Ga7 Ni3 in Im-3m; DFT-PBE; crystallographic density Dx: 7.23 g/cm3; energy relative to competing phases: -18 meV/atom; atomisation energy per atom: 3.59 eV/atom; electronic density of states at the Fermi level N(EF): 0.23 per eV per atom